Co1 P2 U1 (100) surface (P4/nmm, #129), 3.6 Å slab by PBEsol+SOC => work function 4.42 eV
N4 Nb2 Ti1 Zr1 (11-20) surface (P3m1, #156), 6.0 Å slab by r²SCAN => work function 3.73 eV
In1 Pt2 Sc3 (101) surface (P4/mmm, #123), 12.6 Å slab by HISS => work function 3.79 eV
Ni7 W6 (10-11) surface (R-3m, #166), 4.0 Å slab by vdW-DF3-opt1 => work function 4.79 eV
Fe1 Zn1 (110) surface (P4/mmm, #123), 10.7 Å slab by HSE (remark: doubtful: the cells may be in different spin or electronic states, so their differences needn't come from the stated change) => work function 4.27 eV
Rh5 Si1 Zn4 (110) surface (P4/mmm, #123), 8.3 Å slab by HSE => work function 4.71 eV
Nb3W4Mo4 (C2/m), (100) surface, 14.3 Å film by HSE => work function 4.37 eV
C1 Fe2 Si2 Zr2 (100) surface (C2/m, #12), 7.9 Å slab by r²SCAN (remark: doubtful) => work function 3.95 eV
Au4 Pd3 (010) surface (Immm, #71), 5.9 Å slab by r²SCAN => work function 5.12 eV
Ba2Cu4Zn5 (C2/m), (001) surface, 12.4 Å film by HSE => work function 2.92 eV
La2RuPd (Fm-3m), (110) surface, 12.6 Å film by r²SCAN+SOC => work function 3.04 eV
Nb2 S4 Se2 W1 (Cm, #8), 2D slab, layer count 1 by BEEF-vdW (remark: doubtful) => work function 6.18 eV
Co2 Ge1 Ru1 Si2 (110) surface (P4mm, #99), 8.1 Å slab by r²SCAN (remark: doubtful) => work function 4.77 eV
Nb3 Ta4 (0001) surface (R-3m, #166), 13.2 Å slab by LDA => work function 4.18 eV
Ge2 Rh2 U1 (100) surface (P4/nmm, #129), 6.2 Å slab by HSE03 (remark: not the ground state; doubtful: the cell's symmetry or starting geometry may have kept it from a lower structure) => work function 4.01 eV
Mg2 Pd3 Sb1 (11-20) surface (P-3m1, #164), 4.5 Å slab by r²SCAN (remark: doubtful) => work function 4.07 eV